Calculated properties

With optB88-vdW//rev-vdW-DF2, we obtain for atomic Si adsorbed on Ru(0001) precovered with 11.8 Si per nm² (1.02 nm² cell) (remark: the same calculation in rev-vdW-DF2 missed its lab check on clean surfaces; the layer has a lower arrangement that the search missed) a formation energy w.r.t. SiH₄(g) + H₂(g) of -0.62 eV and an adsorption energy difference from the bare surface (positive if weaker) of 0.51 eV.